Simulation summary

r²SCAN gives ordered ZnGeAs0.5Sb1.5 (C2, no. 5) a D_calc of 5.520 g/cm³, an average nearest-neighbor distance ⟨dNN⟩ of 2.528 Å, a lattice parameter along the a axis of 13.31 Å, a lattice constant b of 6.023 Å, a c-axis length of 6.003 Å and a β angle of the conventional unit cell of 116.4 degrees. GGA-PBEsol gives the (110) surface of Zr4ZnIn (C2/m) (14.5 Å film) a mean density of states in a window of roughly ±0.2 eV centred on EF of 0.807 states/eV per atom.